Calculated properties

| Compound | Symmetry | Case | Theory | Result |
|---|---|---|---|---|
| Al3 Ga2 N7 Sc2 | Cm | -2.4% isotropic strain within the (001) plane | PBEsol | lattice parameter a 9.158 angstrom; lattice parameter b 4.198 angstrom; unit-cell parameter c 6.807 angstrom; theoretical density 5.243 g/cm^3; mean nearest-neighbor separation 2.003 angstrom; shortest bond length from Sc to its first coordination sphere 2.099 angstrom |
| Sc2Mn2Fe2O9 | P21/c | - | PBE+U | lattice parameter a 6.454 angstrom; lattice parameter b 8.512 angstrom; unit-cell parameter c 6.588 angstrom; lattice parameter β (conventional cell) 90.20 deg |